r2SCAN gives Zn2VTi3 (space group P4/mmm, tetragonal) a Ti 3d PDOS at EF (states/eV/Ti atom) of 0.77, a V 3d PDOS at EF (states/eV/V atom) of 0.59 and a Zn 3d PDOS at EF (states/eV/Zn atom) of 0.011.

r2SCAN gives NbTi3 (space group P63/mmc, hexagonal) a Ti 3d PDOS at EF (states/eV/Ti atom) of 1.60 and a Nb 4d PDOS at EF (states/eV/Nb atom) of 1.29.

r2SCAN+rVV10 predicts that La6Al3Se14 (space group P3) has a La 5d PDOS at EF (states/eV/La atom) of 0.045, a La 4f PDOS at EF (states/eV/La atom) of 0.042, an Al 3p PDOS at EF (states/eV/Al atom) of 0.023 and a Se 4p PDOS at EF (states/eV/Se atom) of 0.49.

r2SCAN gives SnZn2Ti2 (space group Cmmm, orthorhombic) a Ti 3d PDOS at EF (states/eV/Ti atom) of 0.83, a Zn 3d PDOS at EF (states/eV/Zn atom) of 0.012, a Sn 5s PDOS at EF (states/eV/Sn atom) of 0.011 and a Sn 5p PDOS at EF (states/eV/Sn atom) of 0.077.